Computed values

1. Zn4SeS3 in P-43m, interstitial ruthenium, ordered phase of the alloy: DFT-r2SCAN distance from the Ru atom to its nearest neighbour, S (charge +2) 2.60 Å, distance from the Ru atom to its nearest neighbour, Zn (charge +1) 2.59 Å, distance from the Ru atom to its nearest neighbour, Zn (charge 0) 2.53 Å, distance from the Ru atom to its nearest neighbour, S (charge -1) 2.30 Å